Simulation summary

Calculations on Ba2BiSb2 (Immm) with r2SCAN+rVV10 yield a second-order elastic constant C11 of 60.0 GPa, a second-order elastic constant C12 of 36.4 GPa, a second-order elastic constant C13 of 26.3 GPa, a second-order elastic constant C22 of 66.3 GPa, a second-order elastic constant C23 of 14.1 GPa and a second-order elastic constant C33 of 78.5 GPa.